First-principles data

* Tl segregated at the Σ9 (221)[1-10] symmetric tilt grain boundary in fcc Au, one Au atom replaced by solute per 0.77 nm² of GB, 0.6 Å from the boundary plane: r2SCAN (remark: this method missed its lab check) dopant or impurity segregation energy, bulk Au substitutional site as zero (negative if trapped) -0.29 eV
* graphite(0001), one impact of a neutral 14 eV Ar atom, incident at 45° from the normal, on a line that passes 1.90 Å from C at the top and 0.92 Å from C at the top, slab at 0 K, depths below the host's highest atom, negative above it: r2SCAN molecular dynamics (remark: one trajectory, not a mean) slab kinetic energy at 58.6 fs 3.23 eV, slab kinetic energy at 70.8 fs 3.80 eV, slab kinetic energy at 82.8 fs 3.36 eV, slab kinetic energy at 94.8 fs 3.80 eV, slab kinetic energy at 106.8 fs 3.15 eV, slab kinetic energy at 147.7 fs 3.32 eV
* the reaction SiI3OC(CH3)(CHC(CH3)(O))* → SiI2OC(CH3)(CHC(CH3)(O))* + I* on Si-terminated PtSi(011) (axes b < a < c): optB88-vdW//rev-vdW-DF2 (remark: not checked against measurements; a lower, chelated state may have been missed) energy of reaction with all species adsorbed separately -1.39 eV
* Si in place of one Ru atom 2.1 Å below the Al/Ru-terminated RuAl(110) surface: r2SCAN+rVV10 on rescaled rev-vdW-DF2 geometries (remark: the same calculation in rev-vdW-DF2 missed its lab check on pure metals; the slab may have a lower magnetic state) formation energy of substitutional Si on the Ru site (referenced to the elemental solids) 0.04 eV, segregation energy ΔE_seg referenced to a like site 4.2 Å beneath the surface (negative values favour this site) -0.67 eV
* C2* decomposition to 2 C* over iridium (211): optB88-vdW//rev-vdW-DF2 (remark: the same calculation in rev-vdW-DF2 missed its lab check) transition-state energy relative to the adsorbed reactant 1.42 eV
* amorphous ternary oxide containing gallium and zinc in a mole ratio of 1 to 5, Zn atom (bonded to 3 O; to 4 O without the defect; 2.80 Å from the defect) at an O vacancy (charge +2; the missing O was bonded to 4 Zn; nearest metals Zn at 2.3 Å, Zn at 2.7 Å, Zn at 2.8 Å, Zn at 3.4 Å and Zn at 3.7 Å): r2SCAN (remark: such values missed their lab check; a learned potential made the glass) QCC C_Q for Zn-67 43.1 MHz, asymmetry ηQ of the quadrupole coupling tensor 0.58
* CH2CH + O → CH2C + OH reaction with all species adsorbed on Ni(111): r2SCAN+rVV10//rev-vdW-DF2 (remark: not checked against measurements) energy of reaction with all species adsorbed separately -0.22 eV
* gaseous RhBr(CO)3, name: bromotricarbonylrhodium: binary-encounter-Bethe (BEB) theory on Hartree-Fock orbitals with an ωB97M-V threshold (remark: not checked against measurements; Hartree-Fock's electronic state may differ from DFT's) k_ion (Maxwellian electrons, kBT = 2 eV) 4.9e-16 m³/s, k_ion (Maxwellian electrons, kBT = 3 eV) 3.6e-15 m³/s, k_ion (Maxwellian electrons, kBT = 5 eV) 2.1e-14 m³/s, k_ion (Maxwellian electrons, kBT = 10 eV) 1.1e-13 m³/s